PBEsol predicts that the (114) surface of Ta2VB4 (space group Immm) has an E_vac − E_F of 4.02 eV.
the study of a defect (r²SCAN+rVV10, against HSE06's band edges) gives an interstitial In atom (Inᵢ) in Ga₂BiP (space group No. 122) a ΔE_f of the defect at midgap under optimal growth conditions for its formation of 2.79 eV and a ΔE_f of the interstitial (E_F at mid-gap, μ of the pure element) of 2.71 eV.
r2SCAN gives Sc₃ZrO (space group No. 8) a mean atomic volume of 19.2 Å3/atom.
PBEsol predicts that YCu₂Te₃ (space group No. 12) has a mean atomic volume of 26.0 Å3/atom.
r2SCAN gives the CaZr₂Ir₂(103) surface (space group No. 139) an E_vac − E_F of 3.16 eV.
r²SCANh predicts that Ag₂Hf(PO₄)₂ (space group No. 2) (NM calculation) has a mean atomic volume of 14.1 Å3/atom.
r2SCAN predicts that TaO2 (space group P21/c) has a bulk modulus B_0 of 254 GPa.
r²SCAN+rVV10 gives the Sc₅ZrN₄(001) surface (space group No. 12) an E_vac − E_F of 3.60 eV.
r2SCAN gives Fe₆CoAl (space group No. 166) (elements: metals) a minimum swap energy ΔE_swap over pairs of unlike atoms of -0.13 eV.
HSE06+D3 predicts that InAsSe (space group Pnma) has a computed minimum vertical gap between the valence and conduction bands of 1.15 eV, a computed electronic band gap E_g with SOC included of 1.13 eV, a ρ of 6.03 g/cm^3 and a formation energy ΔE_cp relative to the most competing phases of 46 meV/atom.
an optimally tuned hybrid with spin-orbit coupling gives Ti9SnO20 (space group C2/m) a computed bandgap of 3.61 eV.
r²SCAN+U gives the (10-11) surface of MgMnHf2O6 (space group R3) (remark: with the H2O split) an E_ads(H₂O) on a metal or metalloid ion of -2.32 eV.
RPBE gives the AlTi₂V₂N₃(10-10) surface (space group No. 194) a N adsorption energy (RPBE) of -1.01 eV.
r2SCAN gives ScZrO₂ (space group No. 166) (NM calculation) a computed bandgap of 0.00 eV.
r2SCAN predicts that Mg₂NiO₃ (space group No. 12) has an elongation of the equilibrium morphology of 1, an ECS flatness of 1.005, a Wulff area fraction of the main facet family of 67 %, a mean surface energy of the equilibrium morphology of 1.11 J/m2, a formation energy E_f of 5 nm NPs of -2.278 eV atom⁻¹ and a particle sphericity from the Wulff construction of 0.81.
r2SCAN gives ZnGaPS (space group Pmn21) a net spin moment of 0.00 Bohr magnetons per atom.
PBE0 predicts that PbGeF₆ (space group No. 148) has a computed minimum vertical gap between the valence and conduction bands of 7.70 eV, a ρ of 4.71 g/cm^3 and a formation energy ΔE_cp relative to the most competing phases of -60 meV/atom.
HSEsol predicts that ordered In₀.₈₇₅Ga₀.₁₂₅AsS₄ (space group No. 82) has a net spin moment of 0.00 Bohr magnetons per atom.
HSE06 predicts that K₃Bi₂I₆Br₃ (space group No. 14) has a computed bandgap of 3.21 eV.
r²SCAN+rVV10 gives the neutral S vacancy (VS) in LiInS₂ (space group No. 33) a change in total supercell magnetisation on introducing a vacancy of 0.00 μB.
r²SCAN+rVV10 predicts that AgGa₁₅Bi₈P₈ (space group No. 5) has an elastic shear modulus of 27 GPa and an elastic modulus of 72 GPa.
r²SCAN+rVV10 predicts that the (211) surface of RbSH (space group I4/m) has a surface energy σ of 0.28 J/m2.
r2SCAN predicts that Cr₃Rh₅ (space group No. 38) has an elastic shear modulus of 111 GPa and an elastic modulus of 282 GPa.
r²SCAN+U predicts that Sr₁₅Cu₈GaIr₈O₄₈ (space group No. 1) has a mean atomic volume of 12.4 Å3/atom.